r²SCAN with HSE06 band edges gives Al/GaP(100) (remark: this method failed a lab check: a barrier's change between two contacts on one III–V crystal; this method failed a lab check: a barrier's change between two nitrides or other such compounds on Si or Ge) a ΦBn of 1.29 eV and a ΦBp of 0.940 eV. In the lab, Al on GaP shows a Schottky barrier for electrons of 1.05 eV (298 K, chemically prepared surface, photoresponse) and a Schottky barrier for holes of 1.17 eV (interface Fermi level above valence-band maximum). r²SCAN with HSE06 band edges gives Fe3Si/ZnSe(110) (remark: this method failed a lab check: a barrier's change between two contacts on one III–V crystal; this method failed a lab check: a barrier's change between two nitrides or other such compounds on Si or Ge) a ΦBn of 0.993 eV and a ΦBp of 1.30 eV. r²SCAN+rVV10 with HSE06 band edges predicts that a SrHg(100) contact on NaCl(100) (remark: this method failed a lab check: a barrier's change between two metals on one substrate) has a ΦBn of 0.714 eV and a ΦBp of 5.97 eV. r²SCAN+rVV10 with HSE06 band edges predicts that Fm-3m Pt(111) on R-3m MgCN2(01-12) (remark: this method failed a lab check: a barrier's change between two metals on one substrate) has a ΦBn of 3.35 eV and a ΦBp of 1.67 eV. r²SCAN+rVV10 with HSE06 band edges gives a Nb(100) contact on MgGeP2(110) (remark: this method failed a lab check: a barrier's change between two metals on one substrate) a ΦBn of 0.963 eV and a ΦBp of 1.12 eV. r²SCAN+rVV10 with HSE06 band edges gives a HoTl(100) contact on SrCuAs(10-10) (remark: this method failed a lab check: a barrier's change between two metals on one substrate; 4f levels left out) a ΦBn of 0.547 eV and a ΦBp of -0.0229 eV. r²SCAN+rVV10 with HSE06 band edges gives P63/mmc Cr2AlC(0001) on P63/mmc CaIn2P2(0001) (remark: this method failed a lab check: a barrier's change between two metals on one substrate) a ΦBn of 1.29 eV and a ΦBp of -0.147 eV. r²SCAN+rVV10 with HSE06 band edges predicts that a SmRh(110) contact on GaAs(110) (remark: this method failed a lab check: a barrier's change between two metals on one substrate; 4f levels left out) has a ΦBn of 0.557 eV and a ΦBp of 0.749 eV. r²SCAN+rVV10 with HSE06 band edges gives an IrO2(100) contact on NdRhO3(100) (remark: this method failed a lab check: a barrier's change between two metals on one substrate; 4f levels left out) a ΦBn of 0.450 eV and a ΦBp of 1.81 eV. r²SCAN with HSE06 band edges predicts that TiN/AlSb(001) (remark: this method failed a lab check: a barrier's change between two contacts on one III–V crystal; this method failed a lab check: a barrier's change between two nitrides or other such compounds on Si or Ge) has a ΦBn of 0.642 eV and a ΦBp of 0.929 eV. r²SCAN with hybrid band edges gives amorphous Al0.8Si0.2O1.6 on GaN (remark: a learned potential made the glass; this method failed a lab check: barrier for electrons) a conduction-band offset ΔEc (Al0.8Si0.2O1.6 minus GaN) of 3.17 eV. r²SCAN with HSE06 band edges gives Y/AlGaAs2(001) (remark: this method failed a lab check: a barrier's change between two contacts on one III–V crystal; this method failed a lab check: a barrier's change between two nitrides or other such compounds on Si or Ge) a ΦBn of 0.338 eV and a ΦBp of 1.40 eV.